DFT results

Calculations on a single beryllium impurity atom in Mo3B2 (P4/mbm) with r²SCAN yield a heat of solution of Be on B's site of -0.73 eV, a heat of solution of Be on B's site at saturation of 0.02 eV and a change of volume by one atom of Be on B's site of 2.2 Å³.